First-principles data

According to rev-vdW-DF2, ScGe2SbSe5 (P3m1) has a hole effective mass (harmonic mean over directions) of 0.809 m_0. According to PBEsol, the Y-Pt compound YPt3 (Pm-3m) (constrained to the ScPt3 lattice) has a N(E) within ~0.2 eV of E_F of 0.608 states/eV per atom, a mean Fermi speed of 4.452 10⁵ m/s, a Drude plasma energy ħω_p averaged over directions of 5.318 eV and a direction-averaged ρλ of 9.747 10⁻¹⁶ Ω m².